Calculated properties

| formula | system | theory | remark | result |
|---|---|---|---|---|
| amorphous Ta₂O₅ film surface with an areal OH density of 4.7/nm² | reaction Mo(PhEt)2 → Mo(PhEt)* + PhEt (Mo(PhEt)2 = bis(ethylbenzene)molybdenum), A = 1.27 nm² per cell | HSE06-D3(BJ)//r²SCAN+rVV10 | r2SCAN+rVV10 missed its lab check on barriers; a lower path may exist; from a constrained structure, not a true saddle; one patch of a glass that a learned potential made; the slab has a lower form | transition-state energy (relative to the separated reactants) 1.23 eV |
| amorphous Si₃N₄, surface groups: 4.3 NH₂/nm² + 4.3 NH/nm² | reaction N-H* + Ru(tmm)(CO)3 → N-Ru(CO)3(tmm·H)* (Ru(tmm)(CO)3 = tricarbonyl(trimethylenemethane)ruthenium) at a full inhibitor layer of butanal (bound by butanal → C4H8O*; 0.9 per nm²), A = 1.16 nm² per cell | rev-vdW-DF2//r²SCAN+rVV10 | not checked against measurements; from a constrained structure, not a true saddle; its edge-sharing tetrahedra may be unusually reactive; one patch of a glass that a learned potential made; the slab has a lower form; the true top may be higher | transition-state energy (relative to the separated reactants) 0.33 eV; activation barrier (from the adsorbed state) 0.96 eV; shift of the transition-state energy by the inhibitor (inhibited less uninhibited surface, each at its best site) -0.06 eV |
| Ru(0001) (clean surface) | reaction HfCp(NMe2)3 → C11H22HfN3* + H* (by C-H scission; HfCp(NMe2)3 = (cyclopentadienyl)tris(dimethylamido)hafnium) at a full inhibitor layer of pyridine (bound by pyridine → pyridine*; 2.5 per nm²), less one molecule per cell,, A = 1.57 nm² per cell | rev-vdW-DF2//r²SCAN+rVV10 | not checked against measurements | transition-state energy (relative to the separated reactants) -1.02 eV; activation barrier (from the adsorbed state) 0.63 eV; shift of the transition-state energy by the inhibitor (inhibited less uninhibited surface, each at its best site) 1.32 eV; reaction energy (from the separated reactants to the adsorbed products) -1.81 eV |
| amorphous SiO2 with 4.1 OH per nm² | reaction MoF6 → MoF5* + F* at a full inhibitor layer of trimethoxy(propyl)silane (bound by Si(nPr)(OMe)3 + H* → SiC5H13O2* + CH4O; 2.8 per nm²), 1.45 nm² cell | optB88-vdW//r²SCAN+rVV10 | not checked against measurements; an inhibitor lifts off the surface, over an unknown barrier; an unconfirmed saddle; includes a rearrangement of the surface; one patch of a glass that a learned potential made; the slab has a lower form | transition-state energy (relative to the separated reactants) 1.22 eV; activation barrier (from the adsorbed state) 1.60 eV |
| amorphous Al₂O₃ film surface with an areal OH density of 7.2/nm² | reaction [C6H13S]* + MoO2Cl2 → Cl* + [C6H13S]MoO2Cl at a full inhibitor layer of hexanethiol (bound by HexSH + OH* → C6H13S* + H2O; 4.5 per nm²), less one molecule per cell,, A = 1.11 nm² per cell | optB88-vdW//r²SCAN+rVV10 | not checked against measurements; from a constrained structure, not a true saddle; one patch of a glass that a learned potential made; the products lie above the transition state; the slab has a lower form; the top may be a constrained point on the way into the layer | transition-state energy (relative to the separated reactants) -0.01 eV |
| amorphous HfO₂ film surface with an areal OH density of 6.7/nm² | reaction O-H* + Hf(MeCp)2Me(OMe) → O-Hf(MeCp)2(OMe)* + CH4 (Hf(MeCp)2Me(OMe) = methoxo(methyl)bis(methylcyclopentadienyl)hafnium) at a full inhibitor layer of (dimethylamino)trimethylsilane (bound by SiMe3(NMe2) + H* → SiC3H9* + C2H7N; 2.5 per nm²), A = 1.19 nm² per cell | HSE06-D3(BJ)//r²SCAN+rVV10 | not checked against measurements; a spectator ligand has slipped on or left its metal; one patch of a glass that a learned potential made | transition-state energy (relative to the separated reactants) 1.78 eV; activation barrier (from the adsorbed state) 2.72 eV; shift of the transition-state energy by the inhibitor (inhibited less uninhibited surface, each at its best site) 2.45 eV |
| bare W(110) | reaction MoO2Cl2 → MoOCl2* + O* at a full inhibitor layer of acetylacetone (enol) (bound by Hacac → C5H7O2* + ½ H2; 2.7 per nm²), 1.48 nm² cell | r²SCAN+rVV10 | not checked against measurements; from a constrained structure, not a true saddle; the top may be a constrained point on the way into the layer | transition-state energy (relative to the separated reactants) -0.27 eV; shift of the transition-state energy by the inhibitor (inhibited less uninhibited surface, each at its best site) 4.75 eV |
| amorphous Si₂N₂O surface terminated with 1.7 NH₂, 3.4 OH and 3.4 NH groups per nm² | reaction O-H* + HfCl4 → O-HfCl3* + HCl, A = 1.18 nm² per cell | ωB97M-V//r²SCAN+rVV10 | r2SCAN+rVV10 missed its lab check on barriers; its edge-sharing tetrahedra may be unusually reactive; one patch of a glass that a learned potential made; the saddle may be that of another motion; the slab has a lower form | transition-state energy (relative to the separated reactants) -0.91 eV |